DFT results

Calculations on a C atom (in C4H10AlO; bonded to H, O and 2 C) of reacted AlMe2(OiPr) (split into C4H10AlO (on O) and CH3 (on Si)) on amorphous SiO<sub>2</sub> surface with OH at an areal density of 4.1 nm⁻² (areal coverage of 0.69 per square nanometer) with PBEsol ΔSCF on r²SCAN+rVV10 geometries (remark: its lab check passed, but had no case like this; one small patch, and a learned potential made the glass; the surface is metastable, as it has a lower form; other products may be lower) yield a binding energy E<sub>b</sub> of the carbon 1s level with respect to the vacuum level of the surface without adsorbates (calibrated to one measured line) of 292.14 eV.